First-principles data

## the reaction cyclo[C(C(C)2)CHCHC(CH2)CHCH]* → cyclo[C(CC)CHCHC(CH2)CHCH]* + C* on Ru(0001)
harmonic transition-state theory on rev-vdW-DF2 results
remark: this method missed its lab check on barriers
log10 of the forward rate constant in s⁻¹ (200 °C): 2.7
log10 of the forward rate constant in s⁻¹ (300 °C): 4.6
log10 of the forward rate constant in s⁻¹ (400 °C): 5.9
log10 of the backward rate constant in s⁻¹ (300 °C, per site at unit coverages): 3.4

## surface reaction Ta(NH₂)(HI)I₂* → Ta(NH₂)I₂* + HI* on the N termination of ε-phase TaN(10-11)
harmonic transition-state theory on optB88-vdW//rev-vdW-DF2 results
remark: the same calculation in rev-vdW-DF2 missed its lab check on barriers; the saddle is mainly another motion than the bond's breaking; further bonds break past the saddle
log10 of the forward rate constant in s⁻¹ (200 °C): 12.2
log10 of the forward rate constant in s⁻¹ (300 °C): 12.3
log10 of the forward rate constant in s⁻¹ (400 °C): 12.4
log10 of the backward rate constant in s⁻¹ (300 °C, per site at unit coverages): 6.5

## reaction C2H2* → 2 CH* on Si-terminated C49-TiSi2(021) (axes a < c < b)
harmonic transition-state theory on RPBE//rev-vdW-DF2 results
log10 of the forward rate constant in s⁻¹ (200 °C): 5.6
log10 of the forward rate constant in s⁻¹ (300 °C): 7.0
log10 of the forward rate constant in s⁻¹ (400 °C): 7.9
log10 of the backward rate constant in s⁻¹ (300 °C, per site at unit coverages): 0.0
log10 of the reaction probability per collision from the gas (300 °C): 0.0

## reaction Al(dmap)Cl* → AlCl* + dmap* on Al-terminated θ-CuAl2(001), dmap: 1-dimethylamino-2-propoxide
harmonic transition-state theory on rev-vdW-DF2 results
remark: this method missed its lab check on barriers; DFT didn't follow the whole path
log10 of the forward rate constant in s⁻¹ (200 °C): 1.1
log10 of the forward rate constant in s⁻¹ (300 °C): 3.1
log10 of the forward rate constant in s⁻¹ (400 °C): 4.6
log10 of the backward rate constant in s⁻¹ (300 °C, per site at unit coverages): 6.6

## conversion of adsorbed Ti(NH)Br and adsorbed hydrogen into adsorbed Ti(NH) and adsorbed HBr on N/Ti-terminated TiN(100)
harmonic transition-state theory on RPBE//rev-vdW-DF2 results
remark: freeing the products takes more than this barrier; only an estimate, as no saddle converged; a reactant or product has no intact minimum
log10 of the forward rate constant in s⁻¹ (200 °C, per site at unit coverages): -14.1
log10 of the forward rate constant in s⁻¹ (300 °C, per site at unit coverages): -9.2
log10 of the forward rate constant in s⁻¹ (400 °C, per site at unit coverages): -5.7

## reaction of adsorbed Zn(C₂H₅) with adsorbed RhCl(CO)₂ to form adsorbed Zn(C₂H₅)Cl and Rh(CO)₂ on Rh(111)
harmonic transition-state theory on rev-vdW-DF2 results
remark: this method missed its lab check on barriers; no saddle was found on the path; a reactant or product has no intact minimum
log10 of the forward rate constant in s⁻¹ (200 °C, per site at unit coverages): 11.5
log10 of the forward rate constant in s⁻¹ (300 °C, per site at unit coverages): 11.8
log10 of the forward rate constant in s⁻¹ (400 °C, per site at unit coverages): 12.0

## CH₂OH_ad → CHOH_ad + H_ad on the (010) facet of ScSi terminated by both Sc and Si (axis lengths c < a < b)
harmonic transition-state theory on optB88-vdW//rev-vdW-DF2 results
remark: the same calculation in rev-vdW-DF2 missed its lab check on barriers
log10 of the forward rate constant in s⁻¹ (200 °C): -4.3
log10 of the forward rate constant in s⁻¹ (300 °C): -1.4
log10 of the forward rate constant in s⁻¹ (400 °C): 0.7
log10 of the backward rate constant in s⁻¹ (300 °C, per site at unit coverages): 4.3

## CH₃N(CH)CH* dissociation into CH₃NCH* and CH* on Mo(110)
harmonic transition-state theory on rev-vdW-DF2 results
remark: this method missed its lab check on barriers
log10 of the forward rate constant in s⁻¹ (200 °C): 7.1
log10 of the forward rate constant in s⁻¹ (300 °C): 8.3
log10 of the forward rate constant in s⁻¹ (400 °C): 9.1
log10 of the backward rate constant in s⁻¹ (300 °C, per site at unit coverages): -6.8

## the reaction SiCl* + H* → HCl* + Si* on Si-terminated PtSi(011) (axes b < a < c)
harmonic transition-state theory on RPBE//rev-vdW-DF2 results
log10 of the forward rate constant in s⁻¹ (200 °C, per site at unit coverages): -6.1
log10 of the forward rate constant in s⁻¹ (300 °C, per site at unit coverages): -2.7
log10 of the forward rate constant in s⁻¹ (400 °C, per site at unit coverages): -0.3
log10 of the backward rate constant in s⁻¹ (300 °C, per site at unit coverages): 9.6

## dissociation of MoO₂Cl₂* into MoO₂Cl* and Cl* on the Si-terminated (112) surface of tetragonal MoSi₂ precovered with 8.1 Cl atoms/nm², supercell area of 1.24 nm²
harmonic transition-state theory on r²SCAN+rVV10//rev-vdW-DF2 results
remark: the same calculation in rev-vdW-DF2 missed its lab check on clean surfaces' barriers; the surface itself rearranges; the layer rearranges into a higher form than its reference, and a lower one may exist; it may split as it lands; the layer has a lower arrangement that the search missed; may include a further rebuilding of the surface; no saddle was found on the path; may be too fast, as any rise to the separated fragments isn't counted
log10 of the forward rate constant in s⁻¹ (200 °C): 7.2
log10 of the forward rate constant in s⁻¹ (300 °C): 8.4
log10 of the forward rate constant in s⁻¹ (400 °C): 9.3

## reaction AlH(acac)* → Al(acac)* + H* on Ir(111), acac: acetylacetonate
harmonic transition-state theory on r²SCAN+rVV10//rev-vdW-DF2 results
remark: the same calculation in rev-vdW-DF2 missed its lab check on barriers; a stray imaginary mode, so a lower structure may lie near; no saddle was found on the path
log10 of the forward rate constant in s⁻¹ (200 °C): 12.0
log10 of the forward rate constant in s⁻¹ (300 °C): 12.3
log10 of the forward rate constant in s⁻¹ (400 °C): 12.6
log10 of the backward rate constant in s⁻¹ (300 °C, per site at unit coverages): 13.1

## Langmuir–Hinshelwood reaction between Al(N(CH₃)₂)2* and RhCl(PF₃)₂* yielding Al(N(CH₃)₂)2Cl* and Rh(PF₃)₂* on the Al/Rh-terminated RhAl(110) slab
harmonic transition-state theory on RPBE//rev-vdW-DF2 results
remark: only an estimate, as no saddle converged; further bonds break past the saddle
log10 of the forward rate constant in s⁻¹ (200 °C, per site at unit coverages): -2.8
log10 of the forward rate constant in s⁻¹ (300 °C, per site at unit coverages): 0.0
log10 of the forward rate constant in s⁻¹ (400 °C, per site at unit coverages): 2.0
log10 of the backward rate constant in s⁻¹ (300 °C, per site at unit coverages): -8.6

## the reaction Si2H6* + I* → SiH3SiH2* + HI* on Si-terminated Mo3Si(110)
harmonic transition-state theory on rev-vdW-DF2 results
remark: this method missed its lab check on barriers; an adsorbate has partly split
log10 of the forward rate constant in s⁻¹ (200 °C, per site at unit coverages): -1.5
log10 of the forward rate constant in s⁻¹ (300 °C, per site at unit coverages): 1.2
log10 of the forward rate constant in s⁻¹ (400 °C, per site at unit coverages): 3.1
log10 of the backward rate constant in s⁻¹ (300 °C, per site at unit coverages): 5.7

## the reaction BI* → B* + I* on Cu(111)
harmonic transition-state theory on rev-vdW-DF2 results
remark: this method missed its lab check on barriers
log10 of the forward rate constant in s⁻¹ (200 °C): 5.2
log10 of the forward rate constant in s⁻¹ (300 °C): 6.4
log10 of the forward rate constant in s⁻¹ (400 °C): 7.3
log10 of the backward rate constant in s⁻¹ (300 °C, per site at unit coverages): 9.1

## the reaction Ti(C2H5)I3* → Ti(C2H4)I3* + H* on Al-terminated Al3Ti(110)
harmonic transition-state theory on optB88-vdW//rev-vdW-DF2 results
remark: the same calculation in rev-vdW-DF2 missed its lab check on barriers; further bonds break past the saddle
log10 of the forward rate constant in s⁻¹ (200 °C): 4.7
log10 of the forward rate constant in s⁻¹ (300 °C): 6.2
log10 of the forward rate constant in s⁻¹ (400 °C): 7.3
log10 of the backward rate constant in s⁻¹ (300 °C, per site at unit coverages): 8.8

## the reaction cyclo[C(CH2CH3)(O)CHCHCHCH]* → (EtCp)* + O* on Ni(111)
harmonic transition-state theory on rev-vdW-DF2 results
remark: this method missed its lab check on barriers
log10 of the forward rate constant in s⁻¹ (200 °C): 9.9
log10 of the forward rate constant in s⁻¹ (300 °C): 10.5
log10 of the forward rate constant in s⁻¹ (400 °C): 11.0
log10 of the backward rate constant in s⁻¹ (300 °C, per site at unit coverages): 0.8

## the reaction Al(CH2CHCH2)Cl* → AlCl* + CH2CHCH2* on Al/Ir-terminated IrAl(110)
harmonic transition-state theory on r²SCAN+rVV10//rev-vdW-DF2 results
remark: the same calculation in rev-vdW-DF2 missed its lab check on barriers
log10 of the forward rate constant in s⁻¹ (200 °C): 9.4
log10 of the forward rate constant in s⁻¹ (300 °C): 10.0
log10 of the forward rate constant in s⁻¹ (400 °C): 10.4
log10 of the backward rate constant in s⁻¹ (300 °C, per site at unit coverages): 5.8

## dissociation of adsorbed WOI into adsorbed WO and I on W(110)
harmonic transition-state theory on r²SCAN+rVV10//rev-vdW-DF2 results
remark: the same calculation in rev-vdW-DF2 missed its lab check on barriers
log10 of the forward rate constant in s⁻¹ (200 °C): 9.5
log10 of the forward rate constant in s⁻¹ (300 °C): 10.0
log10 of the forward rate constant in s⁻¹ (400 °C): 10.4
log10 of the backward rate constant in s⁻¹ (300 °C, per site at unit coverages): 12.4

## W(OH)F₄_ads → WOF₄_ads + H_ads on silicon-terminated tetragonal WSi₂(112)
harmonic transition-state theory on rev-vdW-DF2 results
remark: this method missed its lab check on barriers
log10 of the forward rate constant in s⁻¹ (200 °C): -0.1
log10 of the forward rate constant in s⁻¹ (300 °C): 2.3
log10 of the forward rate constant in s⁻¹ (400 °C): 3.9

## bond scission in MoO(OH)Cl* to give MoOCl* and OH* on a β-Mo₂N(001) slab terminated by Mo and N atoms
harmonic transition-state theory on optB88-vdW//rev-vdW-DF2 results
remark: the same calculation in rev-vdW-DF2 missed its lab check on barriers
log10 of the forward rate constant in s⁻¹ (200 °C): 6.8
log10 of the forward rate constant in s⁻¹ (300 °C): 7.8
log10 of the forward rate constant in s⁻¹ (400 °C): 8.5
log10 of the backward rate constant in s⁻¹ (300 °C, per site at unit coverages): 9.5

## reaction AlH3(N(CH3)3)* → AlH2(N(CH3)3)* + H* on Al/Ni-terminated NiAl(110) precovered with 22.4 Ni per nm², supercell area of 0.94 nm²
harmonic transition-state theory on RPBE//rev-vdW-DF2 results
remark: a bond is so stretched that an adsorbate may be little more than its pieces; an adsorbed state may be short-lived; it may split as it lands; may be too fast, as any rise to the separated fragments isn't counted
log10 of the forward rate constant in s⁻¹ (200 °C): 13.0
log10 of the forward rate constant in s⁻¹ (300 °C): 13.1
log10 of the forward rate constant in s⁻¹ (400 °C): 13.1

## reaction Ni(cyclo[CCHCHCHCH])(NO)* → Ni(NO)* + cyclo[CCHCHCHCH]* on Ni-terminated δ-Ni2Si(100) (axes b < a < c)
harmonic transition-state theory on rev-vdW-DF2 results
remark: this method missed its lab check on barriers
log10 of the forward rate constant in s⁻¹ (200 °C): 6.7
log10 of the forward rate constant in s⁻¹ (300 °C): 7.8
log10 of the forward rate constant in s⁻¹ (400 °C): 8.6
log10 of the backward rate constant in s⁻¹ (300 °C, per site at unit coverages): 8.5

## reaction RhF6* + Si* → RhF5* + SiF* on Si-terminated MnP-type RhSi(011) (axes b < a < c)
harmonic transition-state theory on rev-vdW-DF2 results
remark: this method missed its lab check on barriers; the path may rise further; a lower minimum lies just before the saddle; only an estimate, as no saddle converged
log10 of the forward rate constant in s⁻¹ (200 °C, per site at unit coverages): 12.9
log10 of the forward rate constant in s⁻¹ (300 °C, per site at unit coverages): 12.8
log10 of the forward rate constant in s⁻¹ (400 °C, per site at unit coverages): 12.8

## elementary step COOH* → CO₂* + H* on the Ru/Si-terminated (110) surface of RuSi in the CsCl structure type
harmonic transition-state theory on optB88-vdW//rev-vdW-DF2 results
remark: the same calculation in rev-vdW-DF2 missed its lab check on barriers
log10 of the forward rate constant in s⁻¹ (200 °C): 3.9
log10 of the forward rate constant in s⁻¹ (300 °C): 5.4
log10 of the forward rate constant in s⁻¹ (400 °C): 6.6
log10 of the backward rate constant in s⁻¹ (300 °C, per site at unit coverages): 2.2

## CH₃C(ads) → CH₃(ads) + C(ads) on mixed-terminated (Ni/Si) NiSi(111)
harmonic transition-state theory on RPBE//rev-vdW-DF2 results
log10 of the forward rate constant in s⁻¹ (200 °C): -9.8
log10 of the forward rate constant in s⁻¹ (300 °C): -5.8
log10 of the forward rate constant in s⁻¹ (400 °C): -3.0

## splitting of chemisorbed SiClF into adsorbed SiF and a chlorine adatom on Si-terminated NiSi₂(111)
harmonic transition-state theory on r²SCAN+rVV10//rev-vdW-DF2 results
remark: the same calculation in rev-vdW-DF2 missed its lab check on barriers
log10 of the forward rate constant in s⁻¹ (200 °C): 9.5
log10 of the forward rate constant in s⁻¹ (300 °C): 10.0
log10 of the forward rate constant in s⁻¹ (400 °C): 10.4
log10 of the backward rate constant in s⁻¹ (300 °C, per site at unit coverages): 8.5

## conversion of adsorbed NH₃ and adsorbed iodine into adsorbed NH₂ and adsorbed HI on Co/Si-terminated CoSi(100)
harmonic transition-state theory on r²SCAN+rVV10//rev-vdW-DF2 results
remark: the same calculation in rev-vdW-DF2 missed its lab check on barriers; the slab's lower magnetic state isn't used
log10 of the forward rate constant in s⁻¹ (200 °C, per site at unit coverages): -1.0
log10 of the forward rate constant in s⁻¹ (300 °C, per site at unit coverages): 1.3
log10 of the forward rate constant in s⁻¹ (400 °C, per site at unit coverages): 3.0

## SiCl₂SiCl₃* → SiCl₃* + SiCl₂* on Si-terminated CoSi₂(111)
harmonic transition-state theory on RPBE//rev-vdW-DF2 results
log10 of the forward rate constant in s⁻¹ (200 °C): 5.7
log10 of the forward rate constant in s⁻¹ (300 °C): 6.9
log10 of the forward rate constant in s⁻¹ (400 °C): 7.7
log10 of the backward rate constant in s⁻¹ (300 °C, per site at unit coverages): 1.3

## the reaction Al(C2H5)(acac)* → Al(acac)* + C2H5* on Al-terminated RuAl(100), acac: acetylacetonate
harmonic transition-state theory on RPBE//rev-vdW-DF2 results
log10 of the forward rate constant in s⁻¹ (200 °C): -5.6
log10 of the forward rate constant in s⁻¹ (300 °C): -2.5
log10 of the forward rate constant in s⁻¹ (400 °C): -0.3
log10 of the backward rate constant in s⁻¹ (300 °C, per site at unit coverages): 2.8

## breakdown of Hf(HCl)NCl₂ already adsorbed on Hf/N-terminated HfN(100) into HfNCl₂* and HCl*
harmonic transition-state theory on RPBE//rev-vdW-DF2 results
remark: freeing the products takes more than this barrier; a reactant or product has no intact minimum
log10 of the forward rate constant in s⁻¹ (200 °C): 12.5
log10 of the forward rate constant in s⁻¹ (300 °C): 12.5
log10 of the forward rate constant in s⁻¹ (400 °C): 12.5

## AlH(CH₃)₂F(ads) + TiF₃(ads) → Al(CH₃)₂F(ads) + TiHF₃(ads) on Al-terminated γ-TiAl(110)
harmonic transition-state theory on RPBE//rev-vdW-DF2 results
remark: may include the slab's own magnetism; a lower minimum lies just before the saddle
log10 of the forward rate constant in s⁻¹ (200 °C, per site at unit coverages): 8.5
log10 of the forward rate constant in s⁻¹ (300 °C, per site at unit coverages): 9.0
log10 of the forward rate constant in s⁻¹ (400 °C, per site at unit coverages): 9.3

## splitting of chemisorbed AlCl₂F into adsorbed AlClF and a chlorine adatom on Al-terminated Al₃Ta(110)
harmonic transition-state theory on RPBE//rev-vdW-DF2 results
log10 of the forward rate constant in s⁻¹ (200 °C): 7.4
log10 of the forward rate constant in s⁻¹ (300 °C): 8.4
log10 of the forward rate constant in s⁻¹ (400 °C): 9.1
log10 of the backward rate constant in s⁻¹ (300 °C, per site at unit coverages): 12.1
log10 of the reaction probability per collision from the gas (300 °C): 0.0